formula  case  theory  remark  result
amorphous Ga-Zn-O with Ga:Zn = 2:1  Zn atom (neighbours O at 1.93, 1.95, 2.08 and 2.10 Å; H at 1.79 Å; nearest metal Zn at 2.94 Å; 1.79 Å from the defect) at interstitial H (charge 0; as H on metal; nearest metals Zn at 1.8 Å, Zn at 1.9 Å, Zn at 2.8 Å, Zn at 3.1 Å and Ga at 3.3 Å)  HSE06 on r2SCAN geometries  a learned potential made the glass; this form is never the stable one in HSE06  N_s↑ − N_s↓ in the atom's PAW sphere -0.009 electrons; p-orbital spin population in the atom's PAW sphere 0.007 electrons; atomic d spin population ρ_d within the PAW radius 0.055 electrons
a-InGaZnO4 (cooling rate 270 K/ps)  O atom (neighbours Ga at 1.81 Å (which has 3 O), Zn at 1.98 Å (4 O), In at 2.12 Å (5 O); 2.85 Å from the defect) at an O vacancy (charge +1; the missing O was bonded to 1 In, 1 Ga and 2 Zn; nearest metals Ga at 1.9 Å, In at 2.2 Å, Zn at 2.4 Å, Zn at 2.6 Å and Ga at 3.4 Å)  DFT-r2SCAN  a learned potential made the glass; this form is never the stable one in HSE06  N_s↑ − N_s↓ in the atom's PAW sphere 0.005 electrons; p-orbital spin population in the atom's PAW sphere 0.051 electrons